## CsKPdH6 (F-43m)
SCAN+rVV10 results
volume: 17.4 Å3/atom

## In5Sn6 (#12), (110) surface plane, 10.8 Å film
HISS results
workfunction: 4.13 eV

## LaPd2Al3 (#191), In_Al, 5.56% In
r²SCAN results
electronic density of states near the Fermi level (within about 0.4 eV): 0.455 states/eV per atom

## NpAs2 (#129), neutral V_As (8-fold site), 24-atom cell
GGA-PBEsol results
electronic density of states near the Fermi level (within about 0.4 eV): 2.044 states/eV per atom
spin polarisation of the electronic states near the Fermi level: 80.90 %
net magnetic moment of the simulation cell (spin only): 23.62 μB
largest local spin magnetic moment μ_spin: 2.863 μB

## Y5PdAl4 (#123)
r²SCAN results
electronic density of states near the Fermi level (within about 0.4 eV): 0.447 states/eV per atom

## AlHfNbO6 (#102), (100) surface plane, 9.3 Å film
HSE results
theoretical direct gap Eg,dir: 4.296 eV

## CaZrIr2 (P4/mmm), (110) surface, 6.8 Å film
HSE03 results
remark: doubtful: it includes the strain energy of another functional's geometry
surface formation energy: 1.66 J/m^2

## In5Al3P3As5 (Pm)
HSE results
theoretical largest energy gap near the Fermi level: 1.518 eV
theoretical HOMO-LUMO gap: 1.518 eV

## Ni5GeS2 (#139), O_S, 1 in 8
r²SCAN+rVV10 results
remark: doubtful: the cells may be in different spin or electronic states, so their differences needn't come from the stated change
substitution energy: 0.38 eV

## Ca4BiTe2I (#139)
r²SCAN results
hole effective mass mh* harmonically averaged over directions: 0.460 m_e

## beta-TiCu4, (100) surface plane, 6.7 Å film
r²SCAN results
workfunction: 4.34 eV

## CaAu2 (#74), neutral N_i, 24-atom cell
DFT-LDA results
electronic density of states near the Fermi level (within about 0.4 eV): 0.297 states/eV per atom

## Ta3V3SiGe2 (#189)
r²SCAN results
C13: 139.7 GPa
C33: 293.4 GPa
C44: 141.0 GPa
largest local spin magnetic moment μ_spin: 1.293 μB
ΔE_mix vs. P-62m TaVGe and P-62m TaVSi: -11.11 meV/atom
VRH Poisson's ratio: 0.258

## In2TaNbO8 (#3)
GGA-PBEsol results
bulk modulus B0: 178 GPa

## half-Heusler TiPtGe, Mo_Ge, 1 in 8
HSE results
substitution energy: 4.60 eV

## CoAuIn (#156), (11-20) surface plane, 8.9 Å film
GGA-PBEsol results
average nearest-neighbor distance: 2.554 Å
separation of the film's two opposite outermost atomic planes: 7.851 Å
minimum interatomic distance: 2.301 Å

## IrSi (#14)
HSE results
remark: doubtful: it includes the strain energy of another functional's geometry
formation energy from the elements: -0.82 eV atom⁻¹
experiment: IrSi (Pnma): formation enthalpy -134 kJ/mol (298 K)

## Ir5ZnAl4 (#123), (110) surface plane, 8.4 Å film
r²SCAN results
workfunction: 5.09 eV

## Na8Mo2N4S3O (#1)
HSE results
theoretical density: 2.606 g/cc
average nearest-neighbor distance: 2.143 Å
cell length a: 6.507 Å
b lattice parameter: 6.685 Å
unit cell dimension c: 9.512 Å
⟨dNN⟩ for O: 1.860 Å

## Al8PAs3Sb4 (Pm), In substituting for Al (site 7 of 8), 1 in 16
optB86b-vdW results
remark: doubtful: it includes the strain energy of another functional's geometry
substitution energy: 0.56 eV

## ordered PbSe0.625Te0.375 (#166), Li_Pb (site 2 of 4), 4.17% Li
r²SCAN+rVV10 results
theoretical largest energy gap near the Fermi level: 0.796 eV
theoretical HOMO-LUMO gap: 0.000 eV

## InGa3Al3N7 (#8)
r²SCAN results
average distance from In to its 4 nearest neighbors: 2.128 Å
average distance from Ga to its 4 nearest neighbors: 1.959 Å

## Ag3Al (#187), (11-20) surface plane, 4.3 Å film
r²SCAN results
workfunction: 4.48 eV

## Ba6MoWO12 (#148)
GGA-PBEsol results
remark: doubtful
me*: 1.57 m_e

## BaRu2Ge2 (Fddd), (010) surface, 13.1 Å film
r²SCAN results
surface formation energy: 1.57 J/m^2

## Rb2NiBr4Cl2 (#139), neutral Ni_i, 36-atom cell, from the pure elements
MACE-MPA-0 (machine-learned potential) results
defect formation enthalpy ΔHf: -1.11 eV

## In3Te2 (#166)
PET-MAD-S 1.6 (machine-learned potential) results
C44: 19.43 GPa
VRH Poisson's ratio: 0.273
longitudinal sound velocity vl (polycrystalline): 2.856 km s⁻¹
aggregate shear-wave velocity VS: 1.596 km s⁻¹
Debye temperature ΘD from the average sound velocity: 169.0 K

## Ag9Al2Sn (P4/mmm), neutral Ag vacancy (site 2 of 4), 24-atom cell
r²SCAN+SOC results
electronic density of states near the Fermi level (within about 0.4 eV): 0.307 states/eV per atom

## ZrSSe (#31), 2D sheet, 2 layers
TASK results
E_vac − E_VBM: 6.36 eV

## Hf4ZnGa (P4/mcc), (101) surface, 8.1 Å film
r²SCAN results
surface formation energy: 1.91 J/m^2

## ZrMnPt2 (#139), (100) surface plane, 10.0 Å film
mBEEF results
remark: doubtful: it includes the strain energy of another functional's geometry
surface formation energy: 1.77 J/m^2

## TiZr2TaSe8 (#12), neutral V_Se (site 3 of 4), 24-atom cell
r²SCAN results
electronic density of states near the Fermi level (within about 0.4 eV): 0.309 states/eV per atom